Simulation summary

Compound  Symmetry  Theory  Result
NaTl-type LiZn  -  DFT-PBE  density 4.11 g/cm³; energy above competing phases -70 meV/atom; cohesive energy 1.58 eV/atom; states at Fermi level 0.31 per eV per atom
SrGd2Al2O7  I4/mmm  DFT-PBE  density 6.79 g/cm³; energy above competing phases 29 meV/atom; cohesive energy 6.33 eV/atom